DFT results

According to r²SCAN, Ag$_{9}$AuIn$_{2}$ [Cmmm] (at a pressure of 3 GPa) has a density of states within about 0.4 eV of the Fermi level of 0.273 states/eV per atom.
At the PET-MAD-S 1.6+D3(BJ) (machine-learned potential) level, K$_{2}$S [Fm$\bar{3}$m] (remark: without LO-TO splitting) shows a top optical phonon of 178 cm⁻¹.
According to rev-vdW-DF2, Sn2Ge2S3Se3 [C2/m] has an energy of formation of -0.35 eV per atom.
According to revTPSS, NiPd$_{2}$RuSi$_{4}$ [Pm] (remark: doubtful: it includes the strain energy of another functional's geometry) has an energy of formation of -0.63 eV per atom.
According to GGA-PBEsol, SnSi4 [R3m] (+2.4% biaxial strain in the (0001) plane, other dimensions held) has an energy relative to the unstrained cell of 14.10 meV/atom and a mean in-plane stress, positive in tension of 4.033 GPa.
According to GGA-PBEsol, cuprite Cu$_{2}$O ((110) biaxial strain, ε = +1.2%) has a mean electron mass of 0.97 electron masses. Experiment gives unstrained Cu2O (cuprite, Pn-3m) an electron mass of 0.99 m_e (polaron mass, before polaron correction).
At the HSE06@PBE level, AlAs$_{3}$In$_{2}$ [I$\bar{4}$m2] ((110) biaxial strain, ε = -1.2%) shows a theoretical band gap of 0.73 eV.
According to DFT-LDA, S$_{4}$SbTa [P$\bar{6}$m2] has a bulk modulus of 58 GPa.
According to HSEsol, HfO$_{8}$Si$_{2}$Ti [I$\bar{4}$m2] ((001) biaxial strain, ε = -1.2%) has a theoretical smallest direct gap of 4.306 eV.
According to r²SCAN, AsGa$_{2}$In$_{2}$P$_{3}$ [R3m] has a hole mass (harmonic mean over directions) of 0.182 m_e.
According to WC, Cu$_{3}$Fe$_{2}$Ni$_{5}$ [P4/mmm] (remark: doubtful: it includes the strain energy of another functional's geometry) has an energy of formation of 0.06 eV per atom.
According to DFT-LDA, CaP$_{6}$ [Pm$\bar{3}$m] has an energy of formation of 0.62 eV per atom.